Simulation summary

Calculations on monoclinic LiSrYMg3N4 [C2/m] with HSE06 yield a theoretical least direct gap of 2.78 eV and a theoretical band gap with spin-orbit coupling of 2.77 eV.

With HSE06+D3, we obtain for orthorhombic copper monobromide [Pnma] a theoretical least direct gap of 2.37 eV, a theoretical band gap with spin-orbit coupling of 2.32 eV, a density of 5.64 g/cm³ and an energy above competing phases of 23 meV/atom. When CuBr (F-43m) is measured, the band gap is 2.94 eV (298 K) and the density is 5 g/cm³. When CuBr (γ, cubic, F-43m) is measured, the band gap is 3.08 eV (direct, at low temperature).

Calculations on orthorhombic KNaSn2O2F6 [Pnma] with HSE06 yield a theoretical least direct gap of 4.91 eV, a theoretical band gap with spin-orbit coupling of 4.91 eV, a density of 4.06 g/cm³ and an energy above competing phases of 82 meV/atom.

With HSE06, we obtain for orthorhombic PbCuO2 [Imma] a theoretical least direct gap of 2.74 eV, a density of 8.78 g/cm³ and an energy above competing phases of 42 meV/atom.